At the hybrid DFT (HSE06) level, tetragonal La$_{5}$Cu$_{4}$As$_{4}$O$_{4}$Cl$_{2}$ (I4/mmm, #139) (r2SCAN lattice parameters and atomic positions) shows a (ρ₀λ)_a, constant mean free path of 43.3 ×10⁻¹⁶ Ω m², a ρλ along the c axis at constant λ of 3.75e+06 ×10⁻¹⁶ Ω m² and a ρλ (constant λ, from direction-averaged σ) of 65.0 ×10⁻¹⁶ Ω m². At the DFT (r2SCAN) level, a Ga atom (bonded to 4 O; 3.50 Å from the defect) at interstitial H (charge -1; as H on metal; nearest metals Ga at 1.5 Å, Ga at 2.5 Å, Ga at 2.8 Å, Ga at 3.2 Å and Ga at 3.4 Å) in a-Ga$_{2}$O$_{3}$ (remark: such values missed their lab check; a learned potential made the glass; usually not the lowest form at this charge) shows a nuclear quadrupole coupling constant C_Q of ⁷¹Ga of 12.6 MHz and a quadrupolar asymmetry of 0.75.